{"compound": "divanadium nitride", "space_group": "P-31m", "system": "In interstitial", "method": "RPBE on r²SCAN geometries", "remark": "not checked against measurements", "solution energy of In relative to bulk In [eV]": 7.50}
{"compound": "amorphous In-Zn mixed oxide with a molar In-to-Zn ratio of 1:1", "system": "In atom (bonded to 5 O; to 6 O without the defect; 2.06 Å from the defect) at an O vacancy (charge 0; the missing O was bonded to 2 In and 2 Zn; nearest metals Zn at 1.7 Å, In at 1.8 Å, In at 2.1 Å, Zn at 2.3 Å and Zn at 3.0 Å)", "method": "HSE06 on r²SCAN geometries", "remark": "such values missed their lab check, which had only other elements; a learned potential made the glass; the sign means little, as η is near 1", "¹¹⁵In NMR quadrupolar coupling parameter C_Q [MHz]": -125}
{"compound": "bixbyite In2O3", "space_group": "Ia-3", "system": "As on O's site, net spin 1 μB at charge +4 and 0 μB at charge +3", "method": "HSE06 + one-dimensional multiphonon theory", "remark": "it has rearranged away from the named sites; one charge is never the lowest (negative U); from an extrapolated curve; such values missed their lab check badly, and real capture can be far faster", "σn (direct multiphonon, 300 K, q = +4) [cm²]": 5.5e-14, "σn (direct multiphonon, 150 K, q = +4) [cm²]": 9.3e-14, "σn (direct multiphonon, 450 K, q = +4) [cm²]": 3.9e-14, "direct multiphonon rate coefficient for electron capture at T = 300 K into the defect with initial charge q = +4 [cm³/s]": 1.4e-06, "Ea of the electron capture cross section around 300 K, defect initially in charge state +4 [eV]": -0.02}
{"compound": "clean Ru(0001)", "system": "band of the skeletal bend at N bonded to two C and two Ru (mixed with the rock of CH3 bonded to N; the higher in wavenumber of 2 such; one mode per cell) at the reacting site after the step Ta(NMe2)5 → Ta(NMe2)4* + NMe2*, cell covering 1.0 square nanometres", "method": "r²SCAN+rVV10", "remark": "the product may have lower forms", "proportion of the band due to the named motion [%]": 57}
{"compound": "iridium monosilicide", "space_group": "Pnma", "system": "unsupported (100) film with a thickness of 1.94 nm, made, 21 atomic layers thick, terminated on each side by Si 1.00 Å above the next Ir plane before relaxation, current in the [001] direction at 300 K", "method": "DFT-r2SCAN", "remark": "not checked against measurements", "ballistic electrical conductance per unit width with a rigid -0.2 eV shift of the Fermi level [G₀/nm]": 10.3, "ballistic electrical conductance per unit width with a rigid -0.1 eV shift of the Fermi level [G₀/nm]": 9.84, "ballistic electrical conductance per unit width with a rigid +0.1 eV shift of the Fermi level [G₀/nm]": 8.83, "ballistic electrical conductance per unit width with a rigid +0.2 eV shift of the Fermi level [G₀/nm]": 10.1}
{"compound": "substitutional Sb on the Ta site in amorphous Ta₇₅Si₂₅", "system": "mean value over the sites sampled", "method": "PBEsol on r²SCAN geometries", "remark": "not checked against measurements; a learned potential made the glass; only 2 sites gave a value; sites were chosen for an easy hop of the host's atom", "Eb(solute–V_Ta), neighbouring pair, positive for attraction [eV]": 0.30}
{"compound": "ZrSiO4", "space_group": "I41/amd", "system": "F on O's site next to La on Zr's site, charge -1, spin 1/2, about Cs symmetry, nucleus: F with 1 Si at 1.65 Å, 1 Zr at 2.38 Å and 1 La at 2.54 Å, part of the defect, 2.38 Å from the atom with the most spin", "method": "DFT-HSE06", "remark": "this charge is never the stable one; in a test radical the isotropic part was over 25% off the all-electron value", "¹⁹F isotropic hfc constant [MHz]": -9.41, "anisotropic ¹⁹F hyperfine constant b (A∥ = a + 2b) [MHz]": 11.6}
{"compound": "S in-diffusion at Si-terminated PtSi(011)", "system": "cell axes b < a < c, 1.3 S per nm², starting at the favoured surface site and ending at the favoured site ≤ 2.37 Å deep", "method": "rev-vdW-DF2", "remark": "not checked against measurements; the saddle leads to a state with a displaced host atom", "zero-point-exclusive overall barrier height [eV]": 3.90, "ΔZPE‡ [eV]": 0, "frequency factor at 300 °C [s⁻¹]": 1.1e+12}
{"compound": "amorphous Ga-Zn oxide (Ga:Zn = 5:1)", "system": "Ga atom (bonded to 4 O; 3.58 Å from the defect) at interstitial H (charge -1; as a hydroxyl; nearest metals Ga at 2.3 Å, Ga at 2.5 Å, Ga at 2.6 Å, Zn at 2.7 Å and Ga at 2.9 Å)", "method": "DFT-r2SCAN", "remark": "such values missed their lab check; a learned potential made the glass; metals trap two of the electrons; the sign means little, as η is near 1", "NQCC C_Q for Ga-71 [MHz]": -17.9, "electric-field-gradient (EFG) asymmetry η": 0.99}
{"compound": "moly disilicide", "space_group": "I4/mmm", "system": "(001) cleavage with Ta replacing Mo atoms at the fracture plane, C11b-type structure, Ta coverage 2.44 nm⁻² (1 per 4 in-plane primitive cells), neutral supercell, cut across a 1.33 Å interplanar gap, both faces Si-terminated", "method": "DFT-r2SCAN", "remark": "not checked against measurements", "change in relaxed ideal work of fracture per Ta atom (energy at the new surface minus that in the bulk, negative if embrittling) [eV]": -0.31, "relaxed (W_sep − W_sep,pure)/W_sep,pure [%]": -2.5, "ideal work of separation to form two relaxed surfaces [J/m²]": 4.80}
{"compound": "the reaction CH3CH2CH2* → CH3CHCH2* + H* on Si-terminated Mo5Si3(110)", "method": "RPBE//rev-vdW-DF2", "remark": "not checked against measurements", "ΔE of reaction with adsorbates at infinite separation [eV]": -0.41}
{"compound": "wurtzite GaN", "space_group": "P63mc", "system": "Ca on Ga's site next to P on N's site, net spin 1 μB at charge 0 and 0 μB at charge -1", "method": "DFT-r2SCAN", "remark": "the pair isn't bound at some charges; such energies were too low in their lab check", "vertical photoluminescence energy for electron capture at charge 0 [eV]": 1.22, "vertical optical transition energy for electron ionization at q = -1 [eV]": 2.10, "classical (Franck-Condon) emission energy for radiative hole capture at charge -1 [eV]": 0.26, "E_abs for hole photoemission to the valence band from q = 0 (vertical) [eV]": 1.15}